NbW2Si6 (C2/m)
functional: DFT (PBE)
separation of the closest pair of atoms: 2.641 angstrom

MgZnO2 (Cm)
functional: DFT (PBEsol)
separation of the closest pair of atoms: 1.962 angstrom

FeMnB8 (P2/m, monoclinic)
functional: DFT (PBE)
separation of the closest pair of atoms: 1.706 angstrom

ZrTi3N4 (C2/m)
functional: DFT (PBEsol)
separation of the closest pair of atoms: 2.060 angstrom

InSc5N6 (C2/m, monoclinic)
functional: DFT (PBE)
separation of the closest pair of atoms: 2.203 angstrom

α-sodium metavanadate
functional: DFT (PBEsol)
separation of the closest pair of atoms: 1.639 angstrom

YNbO4 (P21)
functional: DFT (PBE)
separation of the closest pair of atoms: 1.888 angstrom

AlGaInN3 (P21, monoclinic)
functional: DFT-LDA
separation of the closest pair of atoms: 1.878 angstrom

Sc2InN3 (C2/m)
functional: DFT-LDA
separation of the closest pair of atoms: 2.163 angstrom

ordered AlP0.75As0.25 (Cm, monoclinic)
functional: DFT (PBEsol)
separation of the closest pair of atoms: 2.362 angstrom

Zn2Cd3Se4Te (Cm, monoclinic)
functional: DFT (PBE)
separation of the closest pair of atoms: 2.488 angstrom

PtIrGeSi (P21/m, monoclinic)
functional: DFT (PBE)
separation of the closest pair of atoms: 2.392 angstrom

ordered InP0.6As0.4 (Cm, monoclinic)
functional: DFT (PBE)
separation of the closest pair of atoms: 2.582 angstrom

beta-antimony tetroxide (C2/c, monoclinic)
functional: DFT (PBEsol)
separation of the closest pair of atoms: 1.987 angstrom

ordered PdGe0.5Si0.5 (P21, monoclinic)
functional: DFT (PBEsol)
separation of the closest pair of atoms: 2.428 angstrom

PtCoSi2 (P21, monoclinic)
functional: DFT (PBEsol)
separation of the closest pair of atoms: 2.307 angstrom